DFT results

| formula | space group | functional | result |
|---|---|---|---|
| NbNi₂BO₆ | Pnma | HSE | electronic permittivity 4.31; refractive index 2.08; birefringence 0.073; reflectance below the gap 0.122; electronic polarisability 12.3 Å³ per formula unit |
| Y₄BaSi₅O₁₇ | P2₁/m | HSE | electronic permittivity 2.94; refractive index 1.72; birefringence 0.027; reflectance below the gap 0.069; electronic polarisability 33.9 Å³ per formula unit |
| RuAg₂O₂F₄ | C2/m | HSE | electronic permittivity 4.54; refractive index 2.13; birefringence 0.932; reflectance below the gap 0.130; electronic polarisability 15.8 Å³ per formula unit |
| Y₄N₂S₃ | C2/m | r²SCAN | electronic permittivity 5.84; ionic permittivity 8.37; refractive index 2.42; birefringence 0.073; reflectance below the gap 0.172; electronic polarisability 28.2 Å³ per formula unit |